Y2Ir2O7 (Fd-3m), Sb substituting for Ir, 1 in 8 | vdW-DF3-opt1 | density of states N(E) averaged over approximately EF ± 0.4 eV: 0.374 states/eV per atom